DFT results

Task: estimate the r2SCAN result for orthorhombic O4SrTlV (space group P212121, no. 19).
Answer: field gradient Vzz (Tl) -7.35 ×10²¹ V/m², field gradient's asymmetry (Tl) 0.49, field gradient Vzz (Sr) -6.06 ×10²¹ V/m², field gradient's asymmetry (Sr) 0.77, quadrupole coupling size (Sr) 44.7 MHz and highest NQR line (Sr) 7.08 MHz

Task: estimate the r2SCAN result for CsBiCuF6 (space group P1).
Answer: net moment 0.1 μB per atom

Q: What does r2SCAN give for tetragonal IrMnTi2 (space group P4/mmm, no. 123)?
A: The mean interband ε2 from 800 to 2500 nm is 30.

Q: What does r²SCAN+rVV10 give for monoclinic C32Cl16CuN8 (space group C2/m, no. 12)?
A: The electrons per atom (filled shells, Cu 3d) is 9.3, the band centre from the valence band top (filled shells, Cu 3d) is -3.39 eV, the electrons per atom (filled shells, C 2p) is 2.4, the band centre from the valence band top (filled shells, C 2p) is -6.18 eV, the electrons per atom (filled shells, N 2p) is 3.5 and the band centre from the valence band top (filled shells, N 2p) is -4.87 eV.

Q: What does r2SCAN give for orthorhombic FeTa14W (space group Cmmm, no. 65)?
A: The energy of formation is 0.0 eV per atom.

Task: estimate the r2SCAN result for triclinic CrCm6Ge2S14 (space group P1, no. 1).
Answer: largest spin moment within a sphere 6.71 μB

Q: What does r2SCAN give for hexagonal In6Sr2Zn3 (space group P-62m, no. 189)?
A: The field gradient Vzz (Sr) is -0.52 ×10²¹ V/m², the field gradient's asymmetry (Sr) is 0.00, the quadrupole coupling size (Sr) is 3.87 MHz, the highest NQR line (Sr) is 0.645 MHz, the field gradient Vzz (Zn) is 1.90 ×10²¹ V/m² and the field gradient's asymmetry (Zn) is 0.10.

Task: estimate the r2SCAN result for LaAu2Ge (space group P63/mmc).
Answer: permittivity at 633 nm (ε1) -0.70 and permittivity at 633 nm (ε2) 13

Task: estimate the r2SCAN result for CaPd3Sn (space group Cmcm).
Answer: unscreened plasma energy of free electrons 4.01 eV, least unscreened plasma energy over polarisations 3.36 eV, lowest plasmon 10.27 eV, plasmonic quality −ε1/ε2 at 633 nm 0.44, sunlight absorbed by an opaque piece 38 % and daylight through a 10 nm film 34 %

Task: estimate the r2SCAN result for Heusler MgNi2Sn.
Answer: nearest neighbours (Mg–Ni) 2.65 Å and nearest neighbours (Ni–Sn) 2.65 Å

Task: estimate the r2SCAN result for orthorhombic Au2CuPd3 (space group Cmmm, no. 65).
Answer: nearest neighbours (Pd–Cu) 2.65 Å, nearest neighbours (Pd–Au) 2.71 Å and nearest neighbours (Au–Au) 2.80 Å

Task: estimate the r2SCAN result for rhombohedral BiMg2O6Zr (space group R3, no. 146).
Answer: volume 12 Å³ per atom

Task: estimate the r²SCAN+rVV10 result for rhombohedral Br6RbU (space group R-3, no. 148).
Answer: net moment 0.0 μB per atom

Q: What does r²SCAN+rVV10 give for monoclinic Rb2S4TmY (space group P2/m, no. 10)?
A: The nearest neighbours (Tm–S) is 2.72 Å, the nearest neighbours (Y–S) is 2.75 Å and the nearest neighbours (Rb–S) is 3.28 Å.

Task: estimate the r²SCAN+rVV10 result for YInS2 (space group R3m).
Answer: energy above hull 84 meV/atom, cohesive energy 4.90 eV/atom and density 4.37 g/cm³

Task: estimate the r2SCAN result for orthorhombic HfIrZn (space group Cmcm, no. 63).
Answer: reflectance (450 nm) 42 %, reflectance (550 nm) 41 %, reflectance (633 nm) 45 % and reflectance (650 nm) 47 %

Q: What does r²SCAN+rVV10 give for Cs2PdBr3F (space group Amm2)?
A: The hole mass (along a) is 2.5 m_e, the hole mass (along b) is 24 m_e and the hole mass (along c) is 24 m_e.

Q: What does r2SCAN give for SrAu5Ga2 (space group Immm)?
A: The field gradient Vzz (Sr) is 3.57 ×10²¹ V/m², the field gradient's asymmetry (Sr) is 0.82, the quadrupole coupling size (Sr) is 26.3 MHz, the highest NQR line (Sr) is 4.14 MHz, the field gradient Vzz (Ga) is 8.50 ×10²¹ V/m² and the field gradient's asymmetry (Ga) is 0.39.

Task: estimate the r²SCAN+rVV10 result for monoclinic Br2ClI3Rb6 (space group C2/m, no. 12).
Answer: volume 43 Å³ per atom

Q: What does HSE06 give for orthorhombic CdLaRbTe3 (space group Cmcm, no. 63)?
A: The computed band gap is 2.4 eV.

Task: estimate the r2SCAN result for tetragonal Ag14BiIn (space group P4/mmm, no. 123).
Answer: states at the Fermi level per eV per atom of its element (Ag 4d) 0.044, states at the Fermi level per eV per atom of its element (In 5s) 0.099, states at the Fermi level per eV per atom of its element (In 5p) 0.82, states at the Fermi level per eV per atom of its element (Bi 6s) 0.031 and states at the Fermi level per eV per atom of its element (Bi 6p) 0.60

Q: What does r2SCAN give for monoclinic Na5P3Si (space group P21/c, no. 14)?
A: The bulk modulus is 33 GPa.

Q: What does r2SCAN give for IrPt2Zn4 (space group Cmmm)?
A: The mean Bader charge (Ir) is -0.77 e, the mean Bader charge (Pt) is -0.79 e and the mean Bader charge (Zn) is 0.58 e.

Q: What does r²SCAN+rVV10 give for Ac2Rh2I (space group P-6m2)?
A: The resistivity times mean free path along worst axis is 363 ×10⁻¹⁶ Ω m².

Task: estimate the r2SCAN result for orthorhombic F6GaLi3 (space group Pna21, no. 33).
Answer: gap slope with pressure 68.9 meV/GPa, computed gap slope with log volume -4.33 eV, computed least direct gap slope with log volume -4.33 eV and hydrostatic bulk modulus 62.8 GPa

Q: What does r2SCAN give for tetragonal InIrMg2 (space group P4/mmm, no. 123)?
A: The permittivity at 633 nm (ε1) is -12 and the permittivity at 633 nm (ε2) is 20.

Task: estimate the r2SCAN result for tetragonal CaPd5Si2Y (space group P4/mmm, no. 123).
Answer: colour CIELAB (L*) 82, colour CIELAB (a*) 1, colour CIELAB (b*) 12 and colour CIELAB (C*) 12

Task: estimate the r2SCAN result for orthorhombic CrNbSi (space group Pnma, no. 62) (remark: With all its spins parallel, the crystal lies 168 meV per spin above this order in r2SCAN, which is far less than in the model. So its spins don't follow the model, and none of these values can be relied on).
Answer: mean spins with what they induce (Cr) 2.28 μB

Q: What does r2SCAN give for orthorhombic RhZr2 (space group Pnma, no. 62)?
A: The states at the Fermi level is 0.77 per eV per atom.

Task: estimate the r²SCAN+U result for monoclinic Co3FrO6 (space group C2/m, no. 12).
Answer: nearest neighbours (Co–O) 1.87 Å and nearest neighbours (Fr–O) 3.09 Å

Task: estimate the r²SCAN+U result for monoclinic Cd2Fe3O8 (space group C2, no. 5).
Answer: mean electron mass 2.30 electron masses

Q: What does r²SCAN+rVV10 give for orthorhombic C5H9ErN2O8 (space group C2221, no. 20)?
A: The field gradient Vzz (N) is -5.00 ×10²¹ V/m², the field gradient's asymmetry (N) is 0.49, the quadrupole coupling size (N) is 2.47 MHz and the highest NQR line (N) is 2.16 MHz.